formula & space group & case & functional & remark & result \\
\hline
TiNiAl$_6$ (010) surface & C2/m & 7.8 Å film & r²SCAN & doubtful: it includes the strain energy of another functional's geometry & surface formation energy 1.5 J/m^2 \\
WMoCrC$_3$ & P3m1 & - & HSE & - & density of states within about 0.4 eV of the Fermi energy 0.165 states/eV per atom \\
KNiAu$_3$C$_6$N$_6$ & P312 & neutral H interstitial (H$_{i}$), 34-atom cell & r2SCAN+rVV10 & doubtful: the moment doesn't fit the electron count, so bands are partly filled on this k-mesh & net spin magnetisation per cell 3.117 μB; maximum local spin moment 1.697 μB \\
Hf3Mn2Pd & P4/mmm & (101) surface, 9.0 Å film & r²SCAN & - & density of states within about 0.2 eV of the Fermi energy 0.605 states/eV per atom; degree of spin polarisation around E$_F$ -6.74 %; maximum local spin moment 4.312 μB \\
Ga4NAs2Sb & I-42m & (100) surface, 13.8 Å film & GGA-PBEsol & - & work function Φ 4.8 eV \\
Ta$_7$Ir & Pm$\bar{3}$ & neutral Ta vacancy (V$_{Ta}$) (14-fold site), 32-atom cell & HSE & - & density of states within about 0.4 eV of the Fermi energy 0.651 states/eV per atom \\
NbTi$_2$C$_3$ (10$\bar{1}$0) surface & P$\bar{3}$m1 & 13.3 Å film & MACE-MPA-0 (machine-learned potential) & - & surface formation energy 3.5 J/m^2 \\
Zr$_2$Ni$_4$GaSb & P$\bar{3}$m1 & - & PBEsol+DMFT & - & largest lasting magnetic moment of any d shell in the paramagnetic regime 0.060 μB; largest instantaneous d-shell magnetic moment 1.030 μB; quasiparticle mass enhancement 1.190 \\
Mg2HfPd9 & P4/mmm & Cd substituting for Mg, 1 in 4 & HSE12s & - & density of states within about 0.4 eV of the Fermi energy 0.487 states/eV per atom \\
ScCo$_6$Ge$_4$Si$_2$ (10$\bar{1}$1) surface & P6/mmm & 7.4 Å film & HSE & - & density of states within about 0.2 eV of the Fermi energy 0.484 states/eV per atom \\
AgBC$_4$N$_4$ (silver tetracyanoborate) & P$\bar{4}$3m & Ni on the N site (Ni$_{N}$), 1 in 16 & r2SCAN+rVV10 & - & net spin magnetisation per cell 1 μB; maximum local spin moment 0.354 μB \\
ordered Ba$_{0.5}$Sr$_{0.5}$PdPb$_3$ & Amm2 & - & r²SCAN & - & mean separation ⟨d⟩ between barium and its 17 closest neighbors 3.858 angstrom \\
Mg$_2$IrAl$_3$ (10$\bar{1}$0) surface & P6$_3$/mmc & 9.1 Å film & MS-PBEl & - & calculated E$_g$ 0.0 eV \\
MoGaO$_3$ & C2/c & - & GGA-PBEsol & not the ground state & elastic Debye temperature θ$_D$ 381.1 K \\
Nb2PtPd9 & P4/mmm & neutral Pd vacancy (site 3 of 4), 24-atom cell, from the pure elements & r2SCAN+SOC & doubtful: it includes the strain energy of another functional's geometry & defect formation enthalpy ΔH$_f$ 2.0 eV \\
Mg$_4$La$_2$PtPd (010) surface & Amm2 & 10.7 Å film & WC & - & work function Φ 2.6 eV \\